First-principles data

Crystal  Space group  System  Functional  Calculated band gap [eV]
rubidium sodium scandium fluoride (Rb$_{2}$NaScF$_{6}$)  Fm$\bar{3}$m, cubic  -  HSE  9.31
manganese ruthenium platinum nitride (Mn$_{6}$RuPtN$_{2}$)  P4/mmm, tetragonal  -  LAK  0.00
Al3PAsSb  P3m1  -  PBE0  1.89
Na$_{3}$O$_{3}$Sb  I$\bar{4}$3m, cubic  under 9 GPa  GGA-PBEsol  3.07
ordered Sc$_{0.8}$In$_{0.2}$N  C2/m, monoclinic  biaxial ε$_{∥}$ = +1%, (001) plane  r²SCAN  1.09
ordered Cd$_{0.625}$Hg$_{0.375}$Te  Pm, monoclinic  biaxial ε$_{∥}$ = +3%, (010) plane  DFT-LDA  0.00
cobalt platinum nickel silicide (CoPtNi$_{2}$Si$_{4}$)  Pm, monoclinic  uniaxially strained by +1.6% along [100]  GGA-PBEsol  0.00
AlAs$_{2}$Ga$_{2}$Sb  Imm2, orthorhombic  -  HSEsol  1.17
WSnS4  P-6m2  -  GGA-PBEsol  0.00
Mg2CdPAs  P3m1  +1.2% biaxial strain in the (0001) plane  PBE0@PBE  1.56
InAlPAs  P3m1  -  HSE  1.49
Al$_{4}$BN$_{6}$Y  P3m1, trigonal  -  GGA-PBEsol  2.04
Al$_{2}$As$_{3}$Ga$_{2}$P  P$\bar{4}$m2, tetragonal  biaxial ε$_{∥}$ = -0.5%, (001) plane  GW (G₀W₀@PBE)  1.68
RhCo  P-6m2  -  GGA-PBEsol  0.00
Cd$_{3}$Se$_{2}$Te$_{2}$Zn  Amm2, orthorhombic  uniaxially strained by -1.2% along [001]  r²SCAN  0.93
ruthenium cobalt platinum silicide (RuCoPtSi$_{6}$)  P3m1, trigonal  +0.75% shear, axes [1$\bar{1}$00] and [0001]  GGA-PBEsol  0.00